First-principles data

| Formula | Symmetry | Case | Theory | Remark | Surface formation energy [J/m²] |
|---|---|---|---|---|---|
| tetragonal Co3Ga(100) | No. 139 | d_slab = 7.2 Å | r²SCAN+rVV10 | - | 2.21 |
| orthorhombic AsLiRb2(010) | No. 63 | d_slab = 12.3 Å | rMS-RPBEl | doubtful: it includes the strain energy of another functional's geometry | 0.46 |
| Fe3Pt2Ni | P4/mmm | (110) surface, 7.5 Å film | DFT (r2SCAN) | - | 2.29 |
| monoclinic Cl2Cs2F4Ti(010) | No. 12 | d_slab = 10.3 Å | DFT (r2SCAN) | doubtful: it includes the strain energy of another functional's geometry | 0.14 |
| tetragonal Bi2OSr4(100) | No. 107 | d_slab = 9.9 Å | DFT (LDA) | doubtful: it includes the strain energy of another functional's geometry | 0.83 |
| hexagonal PtTe2Ti6(10-10) | No. 189 | d_slab = 18.7 Å | HISS | doubtful: it includes the strain energy of another functional's geometry | 1.52 |
| tetragonal AgCu4(110) | No. 139 | d_slab = 3.8 Å | DFT (r2SCAN) | - | 1.47 |
| ScTaCo2Bi2 | Pmn21 | (100) surface, 4.3 Å film | MACE-MPA-0 (machine-learned potential) | - | 1.07 |
| tetragonal PdPtZr6(100) | No. 139 | d_slab = 11.7 Å | DFT (PBEsol) | - | 1.77 |
| rhombohedral NiRuSi3W(11-20) | No. 160 | d_slab = 3.9 Å | DFT (LDA) | doubtful: it includes the strain energy of another functional's geometry | 2.10 |
| tetragonal Al2NbPt3(101) | No. 123 | d_slab = 5.5 Å | DFT (PBEsol) | - | 1.79 |
| RhCoZnAl | F-43m | (110) surface, 8.2 Å film | SevenNet-l3i5 (machine-learned potential) | - | 1.65 |
| tetragonal Au4PtY5(101) | No. 123 | d_slab = 10.4 Å | MACE-MPA-0 (machine-learned potential) | - | 1.02 |
| Fe4Rh5Zn | P4/mmm | (110) surface, 8.4 Å film | DFT (r2SCAN) | - | 2.14 |
| tetragonal Pd3Te(110) | No. 82 | d_slab = 14.4 Å | DFT (PBEsol) | - | 0.71 |
| CsCaSbCl6 | P312 | (11-20) surface, 14.0 Å film | r²SCAN+SOC | doubtful: it includes the strain energy of another functional's geometry | 0.18 |
| La5Cu4Zn | P4/mmm | (101) surface, 7.1 Å film | hybrid DFT (HSE06) | doubtful: it includes the strain energy of another functional's geometry | 1.01 |
| hexagonal Mg2NiSi(10-10) | No. 194 | d_slab = 10.6 Å | DFT (PBEsol) | - | 1.51 |
| Hf2ZrSiC4 | P3m1 | (11-20) surface, 7.0 Å film | PET-OMat-S (machine-learned potential) | - | 1.52 |
| ScMoO2 | R-3m | (10-10) surface, 8.7 Å film | hybrid DFT (HSE06) | doubtful: it includes the strain energy of another functional's geometry | 0.46 |
| tetragonal Fe2Ge2Y(100) | No. 139 | d_slab = 5.9 Å | CHGNet 0.3.0 (machine-learned potential) | - | 1.13 |
| cubic BaCaInZn(110) | No. 216 | d_slab = 5.5 Å | hybrid DFT (HSE06) | doubtful: it includes the strain energy of another functional's geometry | 0.43 |
| orthorhombic BaCdO2(001) | No. 62 | d_slab = 17.9 Å | DFT (r2SCAN) | - | 0.93 |
| orthorhombic BRh2(001) | No. 58 | d_slab = 6.3 Å | DFT (PBEsol) | - | 2.86 |
| tetragonal CMgN2(110) | No. 122 | d_slab = 6.3 Å | CHGNet 0.3.0 (machine-learned potential) | - | 0.26 |
| RhZn2Ga | P21/m | (010) surface, 8.3 Å film | PET-OMAD-S (machine-learned potential) | - | 1.27 |
| monoclinic Ni6PtZn2(100) | No. 12 | d_slab = 7.6 Å | DFT (r2SCAN) | - | 1.93 |
| tetragonal CaNi5Sc4(110) | No. 123 | d_slab = 6.7 Å | DFT (r2SCAN) | - | 1.33 |
| hexagonal CHfNbS(11-20) | No. 187 | d_slab = 5.0 Å | PET-OMat-S (machine-learned potential) | - | 2.01 |
| LaRhGe | I41md | (110) surface, 7.6 Å film | rev-vdW-DF2 | doubtful: it includes the strain energy of another functional's geometry | 1.26 |
| CdHg2SSe2 | Cmc21 | (100) surface, 6.4 Å film | r²SCAN+SOC | doubtful: it includes the strain energy of another functional's geometry | 0.19 |
| tetragonal Al2Ta3(100) | No. 127 | d_slab = 13.8 Å | WC | doubtful: it includes the strain energy of another functional's geometry | 2.84 |